DFT results

Formula  Method  Distance to the nearest Ta atom (at its lowest site) [Å]  Height above the clean surface's outermost atom (at its lowest site) [Å]  Bader charge (at its lowest site) [e]  Magnitude of its Hirshfeld spin moment (at its lowest site) [μB]
Ag_1 on Ta(100)  r2SCAN+rVV10  2.90  1.84  -0.61  0.00